Calculations on Rh2Cu3 (R-3m) ((0001) in-plane biaxial strain of +1%) with r²SCAN yield a strain normal to the (0001) plane of -0.762 %.
With HSE06, we obtain for α-molybdenum monoboride ((100) in-plane biaxial strain of +1.6%) (remark: without LO-TO splitting) a top optical phonon of 696 cm⁻¹.
Calculations on Ag2RaSiS4 (I-42m) with PBEsol yield a mean electron mass of 0.21 electron masses.
Calculations on YScGe2 (Amm2) with r2SCAN+SOC yield a volume of 21 Å³ per atom.
Calculations on CsLiSe (P4/nmm) with PBEsol (remark: without LO-TO splitting) yield a top optical phonon of 347 cm⁻¹.
Calculations on CuInGeS4 (I-4) ((100) in-plane biaxial strain of +2%) with PBEsol yield a lowest optical phonon at the zone centre (negative if imaginary) of 80.68 cm⁻¹.
Calculations on Sr2Ge4Sb3As (Cm) with AM05 yield a volume of 27 Å³ per atom.
With r²SCAN, we obtain for MgZrCuZn (F-43m) a density of states within about 0.2 eV of the Fermi level of 0.383 states/eV per atom and a mean Fermi velocity of 6.414 10⁵ m/s.
With r2SCAN+D3(BJ), we obtain for MgAcGeBr (R-3m) (remark: without LO-TO splitting) a top optical phonon of 281 cm⁻¹.
Calculations on SrSc2Te4 (P2/m) with r²SCAN yield a mean electron mass of 0.46 electron masses.
With r²SCAN, we obtain for CuIn4AlSe8 (P-42m) (remark: doubtful) a hole mass (harmonic mean over directions) of 1.627 m_e.
Calculations on AlIn3 (P6_3/mmc) with HSE06 yield a calculated band gap of 0.0 eV.
Calculations on In6SbPTe4 (C2/m) with OFR2 (remark: doubtful: it includes the strain energy of another functional's geometry) yield an energy of formation of -0.3 eV per atom.
With r²SCAN, we obtain for BeMgCd2Te4 (P-42m) ((001) in-plane biaxial strain of -0.8%) a lowest optical phonon at the zone centre (negative if imaginary) of 38.55 cm⁻¹, a mean electronic relative permittivity of 6.709, a long-wavelength refractive index (mean over directions) of 2.590 and a birefringence (extraordinary less ordinary index) of 0.041.
With BEEF-vdW, we obtain for CdI2-type silicon disulfide (P-3m1) (uniaxial strain ∥ [11-20]: +0.5%) a lowest optical phonon at the zone centre (negative if imaginary) of 224.7 cm⁻¹.
With PET-OMAD-S (machine-learned potential), we obtain for AsTeS (C2/m) (remark: doubtful: it relaxed to a cell whose proportions differ from the given one's by over 8%) a volume of 25 Å³ per atom.